With HSE, we obtain for interstitial O in amorphous Ga-Zn oxide (Ga:Zn = 5:1) (at a site where it rests at charge 0 as a peroxide ion, with O bonded to Ga at 1.94 Å, Ga at 2.27 Å, and O bonded to Ga at 1.92 Å, Zn at 2.25 Å, Ga at 2.32 Å) (remark: a learned potential made the glass; not checked against measurements, and a related check on crystals missed; a single hole may be bound too weakly; one site in one model) a defect correlation energy U_eff of 0.03 eV.

With HSE06 ΔSCF on r²SCAN+rVV10 geometries, we obtain for a surface Hf atom (bonded to 6 O, and to C of the adsorbate; 3.3 Å below the adsorbate-free surface's top heavy atom) beside intact adsorbed CO on amorphous HfO2 with 6.7 OH per nm² (coverage 0.84 per nm²) (remark: its lab check passed, but had no case like this; one small patch, and a learned potential made the glass; less sure for a transition metal in a compound) an EB(Hf 4f7/2) − EB(substrate Hf 4f7/2) of 0.31 eV.

With ωB97X-D3(BJ), we obtain for the transition state of the gas-phase abstraction Ni(acac)2 + H → Ni(CH3C(O)CHC(CH2)O)(acac) + H2 (quartet path; acac: acetylacetonate) an absolute frequency of the imaginary mode of 1499 cm^-1, a Hirshfeld charge of the first reactant fragment of 0.00 e and a summed atomic spin populations Σρ_spin of the reactant 1 fragment of 2.54.

Calculations on a self-supporting film (orientation (110), thickness 0.75 nm) of CoSi2 (Fm-3m) (4-atomic-layer slab, ordered H adsorption on the top side at a coverage of 5 × 10¹⁴ atoms/cm²) with RPBE on rescaled r²SCAN geometries (remark: this method missed its lab check on elements' work functions) yield a mean work function φ (upper and lower surfaces) of 4.82 eV.

Calculations on the reaction B-O + HF → B-F + H-O of one molecule with one B-O bond in B/P co-doped amorphous silica (3 B and 2 P per 14 Si, Si28B6P4O75 supercell) (precursor complex for attack on B bonded to 3 O at one representative 1.36 Å bond, leaving O bonded to 1 B and 1 Si, 127° bond angle at that O) with r²SCAN+rVV10 (remark: the glass is a bond-switching model) yield a distance between the attacked B and the leaving O of 1.36 Å, a distance of the molecule's fluorine atom from the attacked boron atom of 4.42 Å, a r(F_mol···H_transferred) of 0.96 Å and a distance between the leaving-group oxygen and the transferring hydrogen of 5.54 Å.

Calculations on perovskite-phase LaScO3 ((001) epilayer, biaxial strain -2%, SG P21/m, pseudocubic a ≤ b, single domain, T = 0 K, const. strain) with DFT-LDA (remark: not checked against measurements) yield an out-of-plane εr between E = −1 and +1 MV/cm of 32.3, an induced out-of-plane polarisation at a field of 1 MV/cm of 2.77 μC/cm2 and an energy density ∫E dP on charging to 1 MV/cm along the surface normal of 1.38 J/cm³.

Calculations on the gas-phase reaction [MoBr4]2 → 2 MoBr4 with a collision-limit estimate on PBE0-D3(BJ) (remark: not checked against measurements; a ground state's spin is unsure) yield a log10 of the upper limit to the high-pressure-limit rate constant (s⁻¹) at 200 °C of 12.9.

With ωB97M-V//ωB97X-D3(BJ), we obtain for gaseous [GaF3]2 (name: gallium trifluoride dimer) an energy of the optimised cation relative to the vertically ionised molecule of -1.68 eV and an E_anion(relaxed) − E_anion(vertical attachment) for an anion that rearranges of -1.40 eV.

Calculations on a free-standing [110] nanowire (d = 0.61 nm) of Co (Fm-3m) (7 atoms per unit cell, T = 300 K, transport along the wire axis) with RPBE on rescaled PBEsol geometries (remark: not checked against measurements; a lower magnetic state may have been missed) yield a Sharvin conductance of 7.67 G₀, a Sharvin conductance per unit area of 1.90 ×10¹⁵ S/m², a bulk-normalized ballistic conductance per area of 1.19, a relative conductivity σ/σ_bulk (constant-τ approximation, same τ for both) of 1.12 and a relative contribution of the majority spin channel to the total ballistic conductance of 39 %.

With scalar-relativistic ωB97M-V, we obtain for an isolated pair of neutral Nb and Rh atoms (lowest electronic state found, relative to the separate atoms) (remark: not checked against measurements) an interaction potential at an internuclear distance of 0.7 Å of 897.9 eV, an interaction potential at an internuclear distance of 0.8 Å of 528.1 eV, an interaction potential at an internuclear distance of 0.9 Å of 308.1 eV, an interaction potential at an internuclear distance of 1 Å of 181.9 eV, an interaction potential at an internuclear distance of 1.1 Å of 108.5 eV and an interaction potential at an internuclear distance of 1.2 Å of 64.20 eV.

With G0W0@r²SCAN + r²SCAN+rVV10 relaxation energies, we obtain for substitutional C on the Se site (C_{Se}) in wurtzite CdSe (remark: spin-orbit coupling matters here, and is left out; a charge may not be stable; not converged with the cell's size; not checked against measurements) a (3+/2+) charge transition level above the VBM of -0.02 eV and a (−/2−) charge transition level above the VBM of 1.64 eV.

Calculations on H2O adsorbed on amorphous Si3N4 with 4.3 NH2 and 4.3 NH per nm² (coverage 0.86 per nm², intact) with RPA@PBEsol//r²SCAN+rVV10 (remark: not checked against measurements; one small patch, and a learned potential made the glass; the surface is metastable, as it has a lower form) yield an electronic adsorption energy ΔE_ads, exothermic negative of -0.58 eV.

Calculations on the gas-phase reaction AlHF2 → AlF2 + H with ωB97M(2)//PBE0-D3(BJ) (remark: not checked against measurements) yield a DH_298 (bond dissociation enthalpy) of 355.3 kJ mol⁻¹.

With HSE06 (relaxed in HSE06), we obtain for O interstitial in amorphous InGaZnO4 (at a site where it rests at charge 0 as a peroxide ion, with O bonded to Ga at 1.96 Å, Zn at 2.07 Å, In at 2.38 Å, and O bonded to Ga at 2.05 Å, Ga at 2.12 Å, In at 2.38 Å) (remark: a learned potential made the glass; not checked against measurements, and a related check on crystals missed; one site in one model; includes a lasting rearrangement of the glass) a (0/−) charge transition level below the CBM of 0.74 eV, a (−/2−) charge transition level below the CBM of 1.50 eV, a (0/2−) charge transition level above the VBM of 1.61 eV, a (0/−) charge transition level above the VBM of 1.99 eV and a (−/2−) charge transition level above the VBM of 1.24 eV.

With DFT-LDA, we obtain for rutile TiO2 ((110) film at +0.5% biaxial strain, space group Imma, the ideal rutile cell's axes a ≤ b) (remark: not checked against measurements; its symmetry isn't settled; undoped rutile TiO2 comes out much too soft) a point-charge polarization with formal ionic charges of 0.0 μC/cm2.

With r²SCAN molecular dynamics, we obtain for a recoiling Si atom in SiO2 (α-quartz structure, bonded to 4 O, 180-atom cell at 0 K, kicked about 3° off the line of one of its bonds, away from that neighbour, 66° from pointing at a bonded neighbour, 68° from the c axis, on a line that passes 1.4 Å from the Si atom 4.7 Å ahead, one trajectory after a recoil of 39.1 eV) a number of O lattice sites left unoccupied of 0.00, a number of Si lattice sites left unoccupied of 1, a final count of defect atoms (interstitials + shifted atoms + antisites) of 10, a number of atoms that replaced another atom of the same element of 0.00 and a final distance of the primary recoil atom from its original lattice site of 3.8 Å.

With r²SCAN+rVV10//rev-vdW-DF2, we obtain for the reaction COH* → OH* + C* on Al/Rh-terminated RhAl(110) (remark: not checked against measurements) a reaction energy at infinite separation of the adsorbed species of 0.23 eV.

Calculations on interstitial H in amorphous In-Ga-Zn-O with an In:Ga:Zn atomic ratio of 5:1:3 with r²SCAN (remark: a learned potential made the glass; not checked against measurements; the RPA puts such levels lower in energy) yield a σ[ε(+1/-1)] across samples (lowest-energy site for each q, only the hydride for q = -1) of 0.17 eV.

Calculations on the CCHCHCHC* fragmentation step giving CHCHC* + CHC* on an Rh(211) slab with RPBE//rev-vdW-DF2 (remark: not checked against measurements) yield a reaction energy at infinite separation of the adsorbed species of -0.09 eV.

With LC-ωPBE-D3(BJ)/SMD//B3LYP-D4, we obtain for the HF-assisted hydrolysis of the Ge–F bond of [GeF4-F]⁻ in aqueous solution (explicit solvation by 3 further H2O, 1 mol dm⁻³ etchant, by an associative mechanism) (remark: this method missed its lab check; the change with temperature is unreliable) a log10 of the Eyring rate constant per bond (s⁻¹) at 80 °C and 1 M etchant of 3.5.

With GGA-PBEsol, we obtain for the band of the skeletal bend at C bonded to four Si (mixed with the motion of the slab's own bonds; one mode per cell) at the reacting site after the step Si2H6(g) → Si2H5* + H* (at the two atoms of one dimer (bare Si and bare C)) on Si(001)-2×1 surface without adsorbates (in-plane cell area of 2.4 nm²) (remark: the product may have lower forms) a band position (harmonic approximation) of 589 cm^-1.

With HSE06 at r²SCAN's lattice, we obtain for a defect pair of O in an interstitial position and Si on the C site (O_{i}–Si_{C}) in 4H-SiC (P63mc) (4H polytype, charge +2, C1 symmetry, local vibrational mode: the highest of 5, mostly of atoms other than the defect's O and Si, in a phonon gap) (remark: its lab check passed, but had no case like this) a harmonic wavenumber ν̃ of 730 cm^-1.

With rev-vdW-DF2 with HSE06 band edges, we obtain for substitutional Au on the Zr site (Au_{Zr}) in HfZrO4 (P-1) (ordered compound, μi set to the pure elements) (remark: not checked against measurements) a defect formation energy at mid-gap of 11.05 eV and a defect charge state q (EF at midgap) of -1 e.

Calculations on N on Al's site in wurtzite AlN (P63mc) (net spin 1 μB at charge +1 and 0 μB at charge 0) with r²SCAN (remark: this method missed its lab check) yield a (+/0) charge transition level above the VBM of 1.73 eV and a (+/0) charge transition level below the CBM of 3.18 eV.